At the PBEsol ΔSCF on r2SCAN+rVV10 geometries level, an S atom (bonded to 2 C, and to Co of the surface) of intact adsorbed thiophene on bare Co(0001) surface (adsorption density 1.19 nm⁻²) (remark: not checked against measurements; at best metastable, as a reacted form is lower) shows a core-level S 2p3/2 binding-energy shift (relative to S bonded to 2 C in gaseous thiophene, after adding the adsorbate-free surface's work function) of -1.27 eV.

According to HSE06 ΔSCF on r2SCAN+rVV10 geometries, an S atom (in CoHS; bonded to H and Co; accepting an H bond from O) of the adsorbed product of the step O-Co(C5H5)* + H2S → O-Co(SH)* + CpH (earlier: CoCp2 binds at O-H and loses Cp as CpH) on OH-terminated α-cristobalite SiO₂(101) bearing 4.9 single Si–OH groups per square nanometer (adsorption density 0.61 nm⁻²) (remark: not checked against measurements; the product may have lower forms) has a ΔBE(S 2p3/2) vs. gas-phase H₂S (reference S bonded to 2 H) of -2.31 eV.